{"formula": "LiSrP (lithium strontium phosphide)", "sg": "P-6m2", "xc": "HSE", "computed energy gap [eV]": 1.44}
{"formula": "MoN (molybdenum nitride)", "sg": "P6_3/mmc", "case": "+2.4% biaxial strain in (10-10), no Poisson relaxation", "xc": "PET-OMAD-S (machine-learned potential)", "remark": "without LO-TO splitting", "top zone-centre optical mode [1/cm]": 574}
{"formula": "ordered Sr0.5Ca0.5In2O4", "sg": "F-43m", "xc": "r²SCAN+D3(BJ)-ATM", "static dielectric constant ε0": 9.3}
{"formula": "Ba-Ca-Zn-Bi compound BaCaZnBi2", "sg": "Cmc2_1", "case": "+1.5% (001) biaxial strain", "xc": "r²SCAN", "lowest zone-centre optic mode frequency (negative when imaginary) [1/cm]": 42.14}
{"formula": "Cu3Ge (copper germanide)", "sg": "Pm-3m", "xc": "HSE", "remark": "doubtful: it includes the strain energy of another functional's geometry", "heat of formation [eV per atom]": -0.01}
{"formula": "MnGeF6", "sg": "P-1", "xc": "PBEsol+DMFT", "largest local d moment surviving at long times in the paramagnet [μB]": 4.913, "largest instantaneous d-shell magnetic moment [μB]": 4.922}
{"formula": "ordered Au2AgZn0.5Cd0.5", "sg": "I4/mmm", "xc": "GGA-PBEsol", "heat of formation [eV per atom]": -0.12}
{"formula": "Na2ZnGeSe4", "sg": "Pc", "xc": "r²SCAN", "static dielectric constant ε0": 8.6}
{"formula": "CdPbC4N4S4", "sg": "C2", "xc": "BEEF-vdW", "remark": "doubtful: it relaxed to a cell whose proportions differ from the given one's by over 8%", "volume per atom [A^3/atom]": 21.8}
{"formula": "AgPdCuSn", "sg": "I-4m2", "xc": "rev-vdW-DF2", "volume per atom [A^3/atom]": 16.9}
{"formula": "Pb2MgSnTe4 (lead magnesium tin telluride)", "sg": "R-3m", "xc": "HSE", "computed energy gap [eV]": 0.70}
{"formula": "BaSrAuAs (barium strontium gold arsenide)", "sg": "F-43m", "xc": "PET-MAD-S 1.6 (machine-learned potential)", "remark": "without LO-TO splitting", "top zone-centre optical mode [1/cm]": 112}
{"formula": "ZrNbV2Ge2 (zirconium niobium vanadium germanide)", "sg": "P4mm", "xc": "GGA-PBEsol", "basal-plane ρλ [10⁻¹⁶ Ω m²]": 13.81, "c-axis resistivity–mean free path product [10⁻¹⁶ Ω m²]": 24.00, "Poisson's ratio νH in the Hill approximation": 0.333}
{"formula": "Cu3P (copper phosphide)", "sg": "Pm-3m", "xc": "HSE", "lowest zone-centre optic mode frequency (negative when imaginary) [1/cm]": -76.61}
{"formula": "YIn2ScN4", "sg": "Pm", "xc": "M11", "computed minimum direct band gap [eV]": 7.192}
{"formula": "Ta3Ti2CN4", "sg": "P-6m2", "xc": "DFT-LDA", "net magnetization [μB per atom]": 0.00}
{"formula": "ordered Rb0.8K0.2H", "sg": "R-3m", "case": "-3% (0001) biaxial strain", "xc": "r²SCAN+D3(BJ)", "average electronic part of the relative permittivity": 2.669, "mean long-wavelength refractive index": 1.634, "optical anisotropy Δn (ne − no)": 0.005}
{"formula": "Zr-Ni compound ZrNi5", "sg": "Cmmm", "case": "in the TiNi5 lattice", "xc": "HSE", "electronic density of states near the Fermi level (within about 0.2 eV) [states/eV per atom]": 0.355}
{"formula": "Ta4NiCo", "sg": "I422", "case": "+1.5% uniaxial strain along [001]", "xc": "EAM (force field)", "volume per atom [A^3/atom]": 15.7}
{"formula": "ordered InP0.75Sb0.25", "sg": "Amm2", "xc": "DFT-LDA", "lowest zone-centre optic mode frequency (negative when imaginary) [1/cm]": 33.51}
{"formula": "InAl4P2Sb3", "sg": "R3m", "case": "at 4 GPa", "xc": "GGA-PBEsol", "volume per atom [A^3/atom]": 25.0}
{"formula": "MgCd2S3 (magnesium cadmium sulfide)", "sg": "P-3m1", "case": "+3% (0001) biaxial strain", "xc": "RS-DDH", "computed energy gap [eV]": 1.88}
{"formula": "A15 V3Au", "case": "+1.6% biaxial strain in (110), no Poisson relaxation", "xc": "GGA-PBEsol", "electronic density of states near the Fermi level (within about 0.2 eV) [states/eV per atom]": 1.794, "strain energy per atom [meV/atom]": 10.04, "avg. in-plane stress (+ = tension) [GPa]": 6.905}
{"formula": "In6P3AsSb2", "sg": "P3m1", "xc": "PET-OMat-S (machine-learned potential)", "volume per atom [A^3/atom]": 30.2}